r²SCAN+rVV10 gives the reaction AlH3(NMe3) → AlH3* + NMe3* (AlH3(NMe3) = trihydrido(trimethylamine)aluminium) at a full inhibitor layer of butanethiol (bound by BuSH → C4H9S* + ½ H2; 6.1 per nm²) on clean Cu(111) (1.48 nm² periodic slab model) (remark: an unconfirmed saddle; includes a rearrangement of the surface; other bonds change too; the inhibitors move aside, over an unknown barrier) a reacting Al-N distance at the transition state of 2.52 Å, a reacting Al-Cu distance at the transition state of 3.54 Å and a reacting N-Cu distance at the transition state of 5.00 Å.